ωB97M-V//ωB97X-D3(BJ) gives the gas-phase dissociation AlCl2(NHMe)⁺ → AlCl2 + NHMe⁺ (rearranged) (remark: not checked against measurements) an E$_{diss}$ at 0 K of 1.28 eV.

ωB97M-V//ωB97X-D3(BJ) predicts that the gas-phase dissociation IrMe(CO)3⁺ → Ir(CO)3 + CH3⁺ (remark: not checked against measurements) has an E$_{diss}$ at 0 K of 4.36 eV.

ωB97M-V//ωB97X-D3(BJ) gives the gas-phase dissociation InCl2(SMe)⁺ → InCl2⁺ + SMe (remark: not checked against measurements) an E$_{diss}$ at 0 K of 1.69 eV.

ωB97M-V//ωB97X-D3(BJ) predicts that rearranged AsOI$_{2}$⁺ → AsI$_{2}$⁺ + O (gas phase) (remark: not checked against measurements) has an E$_{diss}$ at 0 K of 3.31 eV.

ωB97M-V//ωB97X-D3(BJ) gives PtF⁺ → F⁺ + Pt (gas phase) (remark: not checked against measurements; includes a large, rough spin-orbit shift; a ground state's spin is unsure) an E$_{diss}$ at 0 K of 11.17 eV.

ωB97M-V//ωB97X-D3(BJ) predicts that the gas-phase dissociation Rh(acac)(C2H4)⁻ → Rh(C2H4)⁻ + acac (acac: acetylacetonato) (remark: not checked against measurements; spin-contaminated) has an E$_{diss}$ at 0 K of 4.12 eV.

ωB97M-V//ωB97X-D3(BJ) predicts that the gas-phase dissociation ZnEt2(OMe2)⁺ → ZnEt(OMe2)⁺ + C2H5 (remark: not checked against measurements) has an E$_{diss}$ at 0 K of 0.65 eV.

ωB97M-V//ωB97X-D3(BJ) gives the gas-phase dissociation AlCl3(NHMe2)⁺ (in loosely held pieces) → AlCl3⁺ + HNMe2 (remark: not checked against measurements) an E$_{diss}$ at 0 K of 3.60 eV.